First-principles data

compound & space group & case & theory & remark & static dielectric constant ε_0 & experimental value \\
\hline
Rb₂PdSSe & #44 & - & r2SCAN+D3(BJ)-ATM & - & 8.5 & - \\
CsTlO₂ & #166 & -1.5% biaxial strain in the (0001) plane & r2SCAN+D3(BJ)-ATM & - & 15.2 & - \\
wurtzite ZnSe & P63mc & -0.5% uniaxial strain along [11-20] & PBEsol+U & - & 9.7 & unstrained ZnSe (F-43m): static permittivity 9.2 (300 K) \\
Sc₅InAlN₇ & #160 & - & PBEsol & doubtful & 42.8 & - \\
BeO & P42/mnm & +1.5% uniaxial strain along [100] & r²SCAN & - & 6.8 & unstrained BeO (P63mc): static permittivity 6.9 (ceramic, 97% BeO) \\
AlGa₃TiO₈ & #8 & at 5 GPa & r²SCAN & - & 24.4 & - \\
Cd₃SnSe₄ & #121 & - & r2SCAN+D3(BJ) & - & 13.6 & - \\
In2Al4P5As & P3m1 & - & r2SCAN+D3(BJ) & - & 10.4 & - \\
Al3GaP2As2 & Amm2 & +1.6% uniaxial strain along [100], other dimensions held & r2SCAN+D3(BJ) & - & 10.5 & - \\
Ba2CN2Br2 & C2/m & -1.5% biaxial strain in the (001) plane, other dimensions held & r2SCAN+D4 & - & 7.2 & - \\
yttrium niobate & #13 & at 7.5 GPa & PBEsol & - & 16.7 & - \\
Li2CdCl2Br2 & Cmmm & on the lattice of Li2MgCl2Br2 & PBEsol & - & 12.5 & - \\
HfSi₃C₄ & #115 & - & r²SCAN & doubtful & 12.9 & - \\
MgCu2SiS4 & Pmn21 & +1.5% biaxial strain in the (001) plane, other dimensions held & r²SCAN & - & 8.2 & - \\
ScBiSbInO₆ & #146 & - & PBEsol & - & 21.3 & - \\
ordered KNa₀.₅Li₀.₅S₀.₅Se₀.₅ & #25 & -0.5% biaxial strain in the (100) plane & PBEsol & - & 10.0 & - \\
CaCdAsH & #186 & - & r²SCAN & - & 15.7 & - \\
SnHfO₃ & #160 & - & PBEsol & - & 25.5 & - \\
KNa2Au3C6 & C2/m & - & r²SCAN & - & 8.4 & - \\
ordered Mg₀.₆Zn₀.₄Se & #166 & - & PBEsol & doubtful & 32.2 & - \\
Zn4As2IBr & I-4 & - & r²SCAN & - & 15.7 & - \\
half-Heusler TaIrSn & - & - & LDA & - & 26.6 & - \\
ordered Mg₀.₄Hg₀.₂Zn₀.₄Te & #119 & at 1.5 GPa & PBEsol & doubtful & 11.5 & - \\
Ag2SCl6 & C2/m & - & PBEsol & - & 17.6 & - \\